[r²SCAN] MgGeN₂ (R3m), (0001) in-plane biaxial strain of +1.5%, no out-of-plane cell relaxation: lowest ω_opt(Γ) (< 0 if imaginary) = 157.2 cm-1
[rSCAN] SrGa2 (P6/mmm): density of states within about 0.2 eV of the Fermi energy = 0.393 states/eV per atom, average vF = 5.993 10⁵ m/s
[SevenNet-0 (machine-learned potential)] ordered NaTa₀.₅Nb₀.₅O₃ (R3̄) (remark: doubtful: the cell is unstable against strain in DFT): single-crystal elastic constant C11 = 230.9 GPa, single-crystal elastic constant C12 = 79.44 GPa, single-crystal elastic constant C13 = 83.76 GPa, single-crystal elastic constant C33 = 222.9 GPa, single-crystal elastic constant C44 = -7.68 GPa
[GGA-PBEsol] MgZnFe2F10 (C2) (remark: not the ground state; doubtful): harmonic mean of the directional hole effective masses = 4.943 m_0
[GGA-PBEsol] orthorhombic BaTiO₃: longest Ba–neighbour distance in the first coordination sphere = 2.919 angstrom
[AM05] Mn₆GaSn (P6̄m2), ferromagnetic: density of states within about 0.2 eV of the Fermi energy = 1.471 states/eV per atom, spin polarization near the Fermi level = 47.64 %, largest local magnetic moment (spin contribution) = 1.430 Bohr magnetons
[PET-OMat-S (machine-learned potential)] ordered Cd₀.₇₅Zn₀.₂₅Te (P4̄3m) (remark: without LO-TO splitting): ω_max(Γ) = 153 cm-1
[GGA-PBE] YScN₂ (P4/mmm): lattice parameter along the a axis = 3.348 angstrom, unit-cell edge length c = 4.720 angstrom, ρ_calc = 5.082 g/cm³, ⟨dNN⟩ = 2.360 angstrom, distance from scandium to the closest atom in its first coordination shell = 2.360 angstrom, longest Sc–neighbour distance in the first coordination sphere = 2.367 angstrom
[GGA-PBEsol] AlSb: ΔEf = -0.12 eV/atom; vs lab value: formation enthalpy = -50.2 kJ/mol
[HSE06] BaPbTi₂O₆ (Pmm2): calculated direct gap Eg,dir = 3.465 eV
[GGA-PBEsol] NaYbS₂ (R3̄m), +1% uniaxial deformation along [0001] (remark: 4f levels left out): total energy per atom referenced to zero strain = 0.356 meV per atom, axial stress under uniaxial loading (tensile positive) = 0.657 GPa
[r²SCAN] CoRuAl₂ (P4/mmm), uniaxial strain ∥ [001]: +3%, transverse dimensions constant: calculated band gap Eg = 0.00 eV